DFT results

With r2SCAN+rVV10, we obtain for AgMg3GaTe5 in C2221 a shear modulus of 14 GPa and a Young's modulus of 38 GPa.
With r2SCAN, we obtain for Ta3Hg in P4/nmm a shear modulus of 51 GPa and a Young's modulus of 137 GPa.
With r2SCAN, we obtain for orthorhombic zirconium molybdate a shear modulus of 26 GPa and a Young's modulus of 68 GPa.
Calculations on Ti19N21 in Cm with r2SCAN yield a shear modulus of 174 GPa and a Young's modulus of 429 GPa.
With r2SCAN, we obtain for Ca2Sc3Ge4 in Pnma a shear modulus of 42 GPa and a Young's modulus of 105 GPa.
With r2SCAN+U, we obtain for GeV2MoO10 in P21 a shear modulus of 46 GPa and a Young's modulus of 109 GPa.
Calculations on PbCdBr4 in P2/c with r2SCAN+rVV10 yield a shear modulus of 8 GPa and a Young's modulus of 20 GPa.
With r2SCAN, we obtain for TiRu7O16 in Immm a shear modulus of 106 GPa and a Young's modulus of 279 GPa.
Calculations on CoRhGa2 in Fm-3m with PBEsol yield a shear modulus of 65 GPa and a Young's modulus of 177 GPa.
Calculations on L12 Zr3In with r2SCAN yield a shear modulus of 55 GPa and a Young's modulus of 140 GPa.
With r2SCAN, we obtain for Cu5Sn4 in P1 a shear modulus of 37 GPa and a Young's modulus of 98 GPa.
Calculations on Li9Ba2Cu19 in P-3m1 with r2SCAN+rVV10 yield a shear modulus of 21 GPa and a Young's modulus of 53 GPa.
Calculations on orthorhombic triiron boride with r2SCAN yield a shear modulus of 107 GPa and a Young's modulus of 274 GPa. In the lab, Fe3B (amorphous) shows a Young's modulus of 185 GPa (at magnetic saturation).
Calculations on CaPb2O3 in Pnma with r2SCAN+rVV10 yield a shear modulus of 19 GPa and a Young's modulus of 48 GPa.
Calculations on NiCu3Al4 in Im-3m with r2SCAN yield a shear modulus of 59 GPa and a Young's modulus of 157 GPa.
Calculations on GaAlP2 in I-42d with r2SCAN+rVV10 yield a shear modulus of 54 GPa and a Young's modulus of 135 GPa.